First-principles data

With DFT (r2SCAN), we obtain for iridium dioxide in P42/mnm (rutile structure, uniaxial tensile stress along [110]) a length of the most stretched Ir–O bond at 12.5% tensile strain of 2.193 angstrom.